First-principles data

1. AsP3 (Pm), 2D slab, thickness of 4 layers: HSE06+D3(BJ) (remark: doubtful) vacuum work function 4.15 eV
2. Pd3Au3Cu2(100) surface (Immm), 3.9 Å thick film: hybrid DFT (HSE06) vacuum work function 4.93 eV
3. PdAu2Sn4 (C2/m), (010) surface, 10.4 Å film: DFT (r2SCAN) vacuum work function 4.52 eV
4. LaPd2Sn2(010) surface (C2/m), 10.2 Å thick film: DFT (PBEsol) vacuum work function 3.98 eV
5. RuAl8(100) surface (I4/mmm), 12.6 Å thick film: r2SCAN+SOC vacuum work function 3.95 eV
6. Cu3Ge(10-10) surface (P63/mmc), 13.6 Å thick film: r2SCAN+rVV10 vacuum work function 4.75 eV [observed: Cu3Ge (ε1 (orthorhombic), Pmmn): work function = 4.47 eV (film, epitaxial on c-plane sapphire, twinned, average over surface, KPFM)]
7. ThZn4(100) surface (I4/mmm), 4.2 Å thick film: DFT (r2SCAN) vacuum work function 4.19 eV
8. ScTi2N3(010) surface (Immm), 8.6 Å thick film: DFT (PBEsol) vacuum work function 2.65 eV
9. CuSn2As3 (Cc), (010) surface, 12.4 Å film: DFT (r2SCAN) vacuum work function 4.57 eV
10. ScTiPd2(110) surface (P4/mmm), 8.9 Å thick film: hybrid DFT (HSE06) vacuum work function 3.73 eV
11. Heusler HfNi2Al(110) surface (Fm-3m), 8.5 Å thick film: DFT (r2SCAN) vacuum work function 4.08 eV
12. FeRhSe2 (P-4m2), sheet, 3 layers: r2SCAN-L vacuum work function 4.07 eV
13. ordered ZrSe1.5Te0.5, v_Se^× center (site 1 of 3) in a sheet, 36-atom simulation cell: DFT (r2SCAN) (remark: doubtful) vacuum work function 4.77 eV
14. Sc3Pt2, film, in (10-10) orientation,, ~12 Å thick, outermost Pt replaced by Ag: HSE12s vacuum work function 3.81 eV
15. Ti3Ni2Si4(001) surface (C2/m), 6.8 Å thick film: v2-sregTM vacuum work function 4.13 eV
16. Zr4FeCu3(110) surface (P4/mmm), 6.8 Å thick film: DFT (r2SCAN) (remark: doubtful) vacuum work function 3.87 eV
17. Sr8N4O(001) surface (F-43m), 16.2 Å thick film: HISS+SOC vacuum work function 2.60 eV
18. Pt2PdB(100) surface (Cmcm), 8.4 Å thick film: HSE12s vacuum work function 5.17 eV
19. Ni3Ge4(001) surface (C2/m), 14.0 Å thick film: DFT (LDA) vacuum work function 4.45 eV
20. Mg4ZrZn5(110) surface (P4/mmm), 9.1 Å thick film: hybrid DFT (HSE06) vacuum work function 3.80 eV
21. Mg2Zr2Ti (I4/mmm), (110) surface, 6.4 Å film: hybrid DFT (HSE06) vacuum work function 3.59 eV
22. Ga2S2Te, I_Te center in a sheet, 1 out of 12: hybrid DFT (HSE06) vacuum work function 5.41 eV
23. Y3AsS2(100) surface (Immm), 3.9 Å thick film: DFT (r2SCAN) vacuum work function 2.68 eV
24. Zr3C2O (C2/m), (010) surface, 9.8 Å film: DFT (r2SCAN) vacuum work function 2.62 eV